PBEsol predicts that CoIn4Ni2 in R-3m has a magnetic moment of 0.17 μB per atom.
PBEsol predicts that Pd3Rh in Pmmn (at the lattice parameters of RhNi3) has a bulk modulus of 665 GPa.